DFT results

Compound & Symmetry & Functional & 400–700 nm absorption cross section per volume of a sphere in water in the small-particle limit [μm²/μm³] & 700–1350 nm absorption cross section per volume of a sphere in water in the small-particle limit [μm²/μm³] \\
\hline
hexagonal MgPd$_3$Au$_2$ & P$\bar{6}$2m & r²SCAN & 18 & 5.8 \\
PtRhTe2 & Amm2 & r²SCAN & 18 & 6.0 \\